{"formula": "In1 Sr1 Zn1", "sg": "P6₃/mmc", "xc": "r2SCAN meta-GGA", "crystal density [g/cm³]": 5.38, "E_coh [eV atom⁻¹]": 2.31, "total DOS at the Fermi energy [per eV per atom]": 0.51}
{"formula": "F1 N1 Ta1", "sg": "Pmmn", "xc": "r2SCAN meta-GGA", "crystal density [g/cm³]": 9.05, "E_coh [eV atom⁻¹]": 6.55, "total DOS at the Fermi energy [per eV per atom]": 0.317}
{"formula": "Co2 Fe1 Pt1", "sg": "P4/mmm", "xc": "DFT (PBE)", "crystal density [g/cm³]": 12.24, "energy relative to the most stable decomposition products [meV atom⁻¹]": 20, "E_coh [eV atom⁻¹]": 5.22, "total DOS at the Fermi energy [per eV per atom]": 0.93}
{"formula": "Ga1 Ra2 Te5 Y1", "sg": "P-1", "xc": "r2SCAN meta-GGA", "crystal density [g/cm³]": 6.06, "E_coh [eV atom⁻¹]": 3.87}
{"formula": "Ag3AuP6", "sg": "P-1", "xc": "r2SCAN meta-GGA", "crystal density [g/cm³]": 6.03, "energy relative to the most stable decomposition products [meV atom⁻¹]": 2, "E_coh [eV atom⁻¹]": 3.31}
{"formula": "Cd1 Cs1 P1", "sg": "P2₁3", "xc": "r2SCAN+rVV10", "crystal density [g/cm³]": 4.97, "energy relative to the most stable decomposition products [meV atom⁻¹]": 71, "E_coh [eV atom⁻¹]": 2.31}
{"formula": "LiRuO2", "sg": "Pnnm", "xc": "r2SCAN meta-GGA", "crystal density [g/cm³]": 6.70, "energy relative to the most stable decomposition products [meV atom⁻¹]": 93, "E_coh [eV atom⁻¹]": 4.81, "total DOS at the Fermi energy [per eV per atom]": 0.37}
{"formula": "Cs2NiO3", "sg": "Cmcm", "xc": "r2SCAN meta-GGA", "crystal density [g/cm³]": 4.65, "E_coh [eV atom⁻¹]": 3.64}